First-principles data

| Formula | Space group | Case | Method | Remark | Result |
|---|---|---|---|---|---|
| TaMgLaSrO₆ | Pc, #7 | Y dopant on a Sr site, under the most favorable growth conditions for the defect | r2SCAN with HSE06 band edges | further charges may be stable | formation energy (EF = Eg/2) -0.92 eV |
| C4H4BrN2NaO3 | C2/c | F on O's site, site 8f at 0.15 0.36 0.86 | r2SCAN+rVV10 with HSE06 band edges | - | E(+1/0) - E_VBM 1.85 eV; E_CBM - E(+1/0) 2.62 eV; E(0/−1) - E_VBM 2.02 eV; E_CBM - E(0/−1) 2.45 eV |
| Ru₃YB₂ | P6/mmm, #191 | (0001) surface, terminated by 3 Ru over YB₂ and, on the other side, terminated by YB₂ over 3 Ru | DFT-r2SCAN | - | averaged surface energy E_surf 2.68 J/m2; average isotropic surface stress (positive = tensile) -0.5 N/m |
| InZnAsTe | R3m, #160 | missing As atom, under the most favorable growth conditions for the defect | r2SCAN+rVV10 with HSE06 band edges | further charges may be stable | defect formation energy of the -3 charge state for EF at the valence band edge 5.60 eV |